When magnesium tetraboride (Pnma, No. 62) (window: 700 1400) is calculated with DFT (LDA), the dS/dΩ of the strongest Raman line within 700–1400 cm⁻¹ is 7756.3 10⁻⁹ per cm and steradian, the total Raman scattering efficiency in the 700–1400 cm⁻¹ range (excluding LO modes) is 23365.0 10⁻⁹ per cm and steradian, the Raman area ratio A_peak/A_total (strongest peak within 700–1400 cm⁻¹ over full spectrum) is 19 % and the highest Γ-point phonon frequency without LO–TO splitting is 1150 cm-1.